DFT results

LiCl(001) (rock salt structure)/Pb(001) interface by r2SCAN+rVV10 (remark: this method failed a lab check: a work of adhesion's change between two substrates) => work of separation W_sep 0.23 J/m^2, min(W_sep, 2γ_metal) 0.23 J/m^2, contact angle 121 deg
Hf2Si contact on SiGe(110) by r2SCAN with HSE06 band edges => electron barrier height 0.56 eV, hole barrier height 0.47 eV
CoGa on β-Ga2O3(010) by r2SCAN with HSE06 band edges (remark: this method failed its lab check) => electron barrier height 0.43 eV, hole barrier height 3.76 eV
P-3m1 TiS2(0001) with a Fm-3m HoTe(100) overlayer by r2SCAN+rVV10 (remark: this method failed a lab check: work of separation) => work of separation W_sep 1.80 J/m^2
HfGa3 on AlGaN2(000-1) by DFT-r2SCAN => interfacial energy γ 0.46 J/m^2
WSi2 contact on H-terminated diamond(110) by r2SCAN with HSE06 band edges (remark: this method failed its lab check) => electron barrier height 4.91 eV, hole barrier height 0.39 eV
Sc3Si5 contact on Si(100), with interfacial As by DFT-r2SCAN => interfacial energy γ 0.73 J/m^2
Pm-3n Nb3Te(110)/Ia-3 In2O3(110) interface by r2SCAN+rVV10 with HSE06 band edges (remark: this method failed a lab check: a barrier's change between two metals on one substrate) => electron barrier height -0.61 eV, hole barrier height 3.22 eV
β-(AlxGa1−x)2O3 (x = 0.625)/β-AlxIn1−xGaO3 (x = 0.75) heterojunction grown on β-Al0.75In0.25GaO3(010) by a dielectric-dependent hybrid with spin–orbit coupling (remark: this method failed a lab check: barrier for holes) => valence band offset (β-Al1.25Ga0.75O3 relative to β-Al0.75In0.25GaO3) -0.099 eV
R-3c Al2O3(0001) on F-43m AlAs(111)A by r2SCAN+rVV10 with HSE06 band edges => valence band offset (Al2O3 relative to AlAs) -3.50 eV, conduction band offset (Al2O3 relative to AlAs) 2.72 eV
P6_3/mmc Co(0001) with an I4_1/amd HfSiO4(101) overlayer by r2SCAN+rVV10 (remark: an idealized interface; this method failed its lab check) => frozen-ion A/C of the interface 0.4 m²/F, extra SiO₂-equivalent thickness with electronic screening only 0.1 Å
NbNi3 contact on β-Ga2O3(001) by DFT-r2SCAN => interfacial energy γ 1.66 J/m^2
amorphous ZrO2–crystalline MoTaC2 interface, with 4.5 O/nm² at the interface by DFT-r2SCAN (remark: a learned potential made the glass; this method failed its lab check) => effective work function (EWF) 3.942 eV
Ru(0001) on BaF2(110) (fluorite structure) by r2SCAN+rVV10 (remark: this method failed a lab check: a work of adhesion's change between two substrates) => work of separation W_sep 0.49 J/m^2, min(W_sep, 2γ_metal) 0.49 J/m^2, contact angle 148 deg
Fm-3m Mg2Ge(111) with a P6_3/mmc TaS2(0001) overlayer by r2SCAN+rVV10 (remark: this method failed a lab check: work of separation) => work of separation W_sep 1.12 J/m^2
Pnma YScO3(001) with an I4/mmm In(101) overlayer by r2SCAN+rVV10 => minimum interfacial distance 2.24 Å, interface dipole potential step ΔV 0.61 eV
P6_3mc ZnO(10-10) deposited on Fm-3m HfO2(111) by r2SCAN+rVV10 with HSE06 band edges => valence band offset (ZnO relative to HfO2) 0.34 eV, conduction band offset (ZnO relative to HfO2) -2.58 eV; vs measured: the interface of ZnO with HfO2: conduction band offset = 2.29 eV (HfO2's edge is the higher)
P6_3/mmc AuSn(0001) with a Fm-3m Ni(111) overlayer by r2SCAN+rVV10 => minimum interfacial distance 2.53 Å, work function of Ni minus that of AuSn 0.14 eV
ErSi on Ge(111) by r2SCAN with HSE06 band edges (remark: 4f levels left out) => electron barrier height 0.49 eV, hole barrier height 0.16 eV
Pm-3m BaZrO3(100) with an I4/mcm Mo2B(211) overlayer by r2SCAN+rVV10 => minimum interfacial distance 2.14 Å, interface dipole potential step ΔV 1.75 eV
amorphous Si0.8Ga0.2O1.9 on GaN by dielectric-dependent PBE0 (remark: a learned potential made the glass) => calculated gate dielectric bandgap 8.220 eV
amorphous SiO2/largely crystalline HfO2 with an oxide layer of 50% B and 50% Zr by r2SCAN with HSE06's opening (remark: a learned potential made the glass) => calculated slab energy gap (Ec − Ev) 5.081 eV
C54-TiSi2(111)/Si(001) interface with Zr substituted for Ti, 1.12×10¹⁴ cm⁻² by DFT-HSE06 (remark: an idealized interface; the same calculation in r2SCAN failed its lab check) => E(X_Ti, second atomic layer, C54-TiSi2) − E(main interface site) 0.00 eV, E_bulk − E_interface for a substitutional dopant on the Ti site of C54-TiSi2, with E_interface taken at the main interface site 0.78 eV
amorphous Sr0.8Ge0.2O1.2 on a 4H-SiC substrate by r2SCAN with hybrid band edges (remark: a learned potential made the glass) => valence band offset (4H-SiC relative to Sr0.8Ge0.2O1.2) 1.764 eV